First-principles data

We ran r2SCAN+rVV10 on Janus MoSSe (in the GeSSe lattice) and found that its mean Fermi velocity is 2.579 10⁵ m/s.

We ran DFT-PBE on Se [C2/m] (under an applied pressure of 0.5 GPa) and found that its mean Fermi velocity is 5.715 10⁵ m/s.

When WN [P6$_{3}$mc] is calculated with SCAN (remark: doubtful), the mean Fermi velocity is 4.080 10⁵ m/s.

We ran DFT (r2SCAN) on hcp Co [P6$_{3}$/mmc] (biaxial ε$_{∥}$ = +2.4%, (0001) plane) (remark: doubtful) and found that its mean Fermi velocity is 3.484 10⁵ m/s.

We ran LDA (VWN) on PdFePtNi [Pmmm] (remark: doubtful) and found that its mean Fermi velocity is 2.760 10⁵ m/s.

When V$_{2}$MoRu [Fm$\bar{3}$m] (under an applied pressure of 1.5 GPa) is calculated with DFT (r2SCAN) (remark: doubtful), the mean Fermi velocity is 3.079 10⁵ m/s.

We ran DFT-PBEsol on SnCdSe$_{2}$ [P4/mmm] (+1.2% [001] uniaxial strain) (remark: doubtful) and found that its mean Fermi velocity is 6.671 10⁵ m/s.

We ran DFT (LDA) on Ni$_{3}$Si [Pm$\bar{3}$m] and found that its mean Fermi velocity is 1.726 10⁵ m/s.

When fcc Al is calculated with DFT (LDA) (remark: doubtful), the mean Fermi velocity is 15.02 10⁵ m/s.

We ran DFT-PBE on TiNbRu$_{2}$ [Fm$\bar{3}$m] and found that its mean Fermi velocity is 3.255 10⁵ m/s, its shear modulus (Hill average) is 67.84 GPa, its Young's modulus (Hill average) is 185.0 GPa, its elastic constant C11 is 297.0 GPa, its elastic constant C12 is 190.0 GPa and its elastic constant C44 is 79.50 GPa.

We ran LAK on TaN [P6$_{3}$/mmc] (remark: doubtful) and found that its mean Fermi velocity is 5.256 10⁵ m/s.

When ordered CdS$_{0.5}$Se$_{0.5}$ [R$\bar{3}$m] is calculated with LDA (VWN), the mean Fermi velocity is 3.703 10⁵ m/s.

When TaMoN$_{2}$ [P4/mmm] is calculated with DFT-PBE (remark: doubtful), the mean Fermi velocity is 5.798 10⁵ m/s.

When CoAgZn$_{2}$ [P4/mmm] (biaxial ε$_{∥}$ = -1%, (001) plane) is calculated with DFT (r2SCAN), the mean Fermi velocity is 4.847 10⁵ m/s.

We ran PW91 on WGeNi [I4mm] and found that its mean Fermi velocity is 3.007 10⁵ m/s.

When CuI [Fm-3m] is calculated with PBE+D3(BJ), the mean Fermi velocity is 3.918 10⁵ m/s and the energy relative to the wurtzite structure is 144.9 meV/atom.

When LiErSe2 [R-3m] is calculated with DFT-PBEsol, the mean Fermi velocity is 0.885 10⁵ m/s and the largest spin moment on one atom is 2.722 μB.

We ran DFT-PBEsol on TiCo2Hg [Fm-3m] and found that its mean Fermi velocity is 2.883 10⁵ m/s.

When CsCl-type LiAu [Pm$\bar{3}$m] (+3% shear, axes [001] and [110]) is calculated with DFT-PBEsol (remark: doubtful), the mean Fermi velocity is 8.827 10⁵ m/s.

We ran LDA (VWN) on LiAs [P4/mmm] (remark: doubtful) and found that its mean Fermi velocity is 12.70 10⁵ m/s.

When MnFeSe$_{2}$ [P$\bar{3}$m1] (-2.4% [0001] uniaxial strain) is calculated with optB88-vdW, the mean Fermi velocity is 2.946 10⁵ m/s and the largest spin moment on one atom is 3.730 μB.

We ran DFT-PBE on GaSn3 [Fm-3m] (at 1.5 GPa) (remark: doubtful) and found that its mean Fermi velocity is 11.18 10⁵ m/s.

When GaAlNSb [P3m1] is calculated with r2SCAN+rVV10 (remark: doubtful), the mean Fermi velocity is 4.534 10⁵ m/s.

We ran DFT (LDA) on ZrN [P6$_{3}$/mmc] (+1.5% shear, axes [11$\bar{2}$0] and [0001]) (remark: doubtful) and found that its mean Fermi velocity is 4.677 10⁵ m/s.